Formula	Space group	Case	Functional	Remark	Result
a-Ga-Zn-O (cation ratio Ga:Zn = 5:1)	-	O atom (bonded to 3 Ga; to 3 Ga and 1 Zn without the defect; 2.86 Å from the defect) at an O vacancy holding one H (charge +1; as H on metal; the missing O was bonded to 3 Ga; nearest metals Ga at 1.8 Å, Ga at 1.8 Å, Ga at 2.0 Å, Zn at 2.9 Å and Ga at 3.0 Å)	HSE06 on r2SCAN geometries	such values missed their lab check; a learned potential made the glass	quadrupole coupling C_Q of ¹⁷O 4.93 MHz
3C-SiC	-	Co_Si, 3C polytype, charge 0, spin 1/2, about Cs symmetry, nucleus: Si with 4 C at 1.86 to 1.89 Å, 3.13 Å from the atom with the most spin	hybrid DFT (HSE06)	-	net spin on the atom (in its Voronoi cell) 0.014 electrons; net s spin on the atom (in its PAW sphere) 0.003 electrons; net p spin on the atom (in its PAW sphere) 0.006 electrons; net d spin on the atom (in its PAW sphere) 0.001 electrons
Ni-doped (20-21)[1-210] symmetric tilt GB in hcp Ru	-	areal solute density 1/0.72 nm⁻²	DFT (r2SCAN)	not checked against measurements; the host has moments that may be an artifact	free-surface segregation energy from a substitutional site in bulk Ru (negative if bound) (solute at its most stable site on either fracture surface) -0.75 eV
Si-site Cu substitution at the coincidence interface joining Pnma NiSi(010) to Ta-terminated WC-type TaN(0001)	-	one solute per 1.42 nm² of interface, lattice-matched at 5:19 surface cells with a 7.4° twist, mismatch strain of 3.5% and -3% taken up by TaN	DFT (r2SCAN)	not checked against measurements; an idealized interface, with no sites tried inside the TaN; the host has moments that may be an artifact; the conductor would break within itself first	free-surface segregation energy from a substitutional site in bulk NiSi (negative if bound) (solute on the TaN fracture surface) -0.61 eV
P42/nmc tetragonal ZrO₂, Tb on 6.25% of cation sites, compensating O vacancies on 1.56% of O sites	-	zero external stress, random alloy modelled by one Zr₃₀Tb₂O₆₃ SQS	r2SCAN+rVV10	this method missed its lab check	energy relative to the polar Pca21 phase -3.0 meV per formula unit
N on O's site near the interface of amorphous HfO2 on amorphous InGaZn4O7	-	2.7 Å into the amorphous InGaZn4O7 from interface 1	hybrid DFT (HSE06)	one site in one model; a metastable level; the glass itself may hold the carrier; includes a wider rearrangement of the stack; an unsure charge correction; its depth differs with its charge; this method missed its lab check	transition level above valence band of amorphous InGaZn4O7 (+4/+3) 2.35 eV
monoclinic ZrO2	P21/c	Pd on Zr's site, net spin 0 μB at charge -2 and 1 μB at charge -3	DD-r2SCAN	the host also self-traps holes; such values missed their lab check	emission width at 0 K (hole capture at charge -3) 0.62 eV
Mo(110) (clean surface)	-	ordered monolayer of the phosphonic acid C11H25O3P (R-PO(OH)2 → RPO3H* + ½ H2, R = undecyl), 3.58 molecules per square nanometre, with 1 in the computational cell	BEEF-vdW on rev-vdW-DF2 geometries	this kind of calculation missed its lab check; such changes were mostly too negative	change in work function on coating -1.53 eV
cubic Al₂Sc	Fd-3m, cubic	substrate-free layer, 1.07 nm thick, parallel to the (100) plane, 11 atomic planes, top and bottom surfaces terminated by aluminum	DFT (r2SCAN)	not checked against measurements	excess energy over the bulk crystal (0 K, surplus atoms referred to Al metal) 0.297 eV/atom; excess energy per nominal surface area (0 K, surplus atoms referred to Al metal) 1.42 J/m²
Ga on Si's site near the interface of amorphous SiO2 on amorphous InGaZnO4	-	1.0 Å into the amorphous SiO2 from interface 2, at a site bonded to 4 O	HISS	one site in one model; involves a charge at which the stack's own anions bond to each other; the same calculation in HSE06 missed its lab check	transition level above valence band of amorphous InGaZnO4 (+1/-1) 1.62 eV
o-HfO₂	Pca2₁, orthorhombic	Si_Hf–Ti_Hf center, charge -3, spin 3/2, about C1 symmetry, nucleus: O with 1 Si at 1.68 Å and 2 Hf at 2.17 to 2.22 Å, 3.65 Å from the atom with the most spin	hybrid DFT (HSE06)	a state with opposed spins is lower; the ground state is unsure; the electron may be partly the host's own	isotropic ¹⁷O hyperfine coupling a -23.2 MHz; axial ¹⁷O hyperfine coupling b (A∥ = a + 2b) -3.41 MHz; net spin on the atom (in its Voronoi cell) 0.066 electrons; net s spin on the atom (in its PAW sphere) 0.008 electrons; net p spin on the atom (in its PAW sphere) 0.046 electrons
gaseous TaHF4	-	name: tetrafluorohydridotantalum	G0W0@ωB97X-D3(BJ)//ωB97X-D3(BJ)	not checked against measurements	binding energy of occupied level 7 (counted from the highest, with levels of like energy grouped) 17.3 eV; binding energy of occupied level 8 (counted from the highest, with levels of like energy grouped) 17.6 eV; binding energy of occupied level 9 (counted from the highest, with levels of like energy grouped) 17.7 eV; binding energy of occupied level 10 (counted from the highest, with levels of like energy grouped) 18.1 eV; binding energy of occupied level 11 (counted from the highest, with levels of like energy grouped) 36.3 eV; binding energy of occupied level 12 (counted from the highest, with levels of like energy grouped) 37.3 eV
gaseous CrO2(OiPr)2⁺	-	doublet, cation of: diisopropoxodioxochromium	ωB97X-D3(BJ)	the ion is at best metastable	shortest Cr-O distance (center to ligand) 1.535 Å; longest Cr-O distance (center to ligand) 1.898 Å; smallest O-Cr-O angle 105 degrees; largest O-Cr-O angle 114 degrees
pseudomorphic Si₀.₅Ge₀.₅/Si(001)	-	Si atom (bonded to 2 Si at 2.36 to 2.48 Å and 1 Ge at 2.39 Å; 2.1 Å from the defect's centre; 6.3 Å into the Si0.5Ge0.5 from the interface) at a Si vacancy (charge 0; 7.7 Å into the Si0.5Ge0.5 from the interface) in a stack	PBEsol ΔSCF on HSE06 geometries	atoms' shifts narrowly missed their lab check; one small model of the interface; the frozen core made Si's shifts 12% too large in test molecules	core-level Si 2p binding-energy shift (relative to the same atom without the defect) 0.00 eV; initial-state part of the Si 2p shift (relative to the same atom without the defect) 0.42 eV; final-state (screening) part of the Si 2p shift (relative to the same atom without the defect) -0.42 eV
V_O near the a-HfO₂/a-Al₂O₃ interface	-	0.1 Å into the amorphous Al2O3 from interface 1, total charge 0, reaction: the O vacancy + H2 → 2 H on its cations	hybrid DFT (HSE06)	one path at one site in one model; the vacancy has moved by the start; not checked against measurements	energy of the initial state relative to the neutral site alone and H2 in the gas -0.18 eV
bare W(110)	-	reaction NMe2* → NMe* + CH3* (ligand's decomposition on a metal; following HNMe2 → NMe2* + H), 1.13 nm² cell	r2SCAN+rVV10	-	Bader charge of the reacting C atom at the transition state -0.19 e; Bader charge of the reacting N atom at the transition state -1.13 e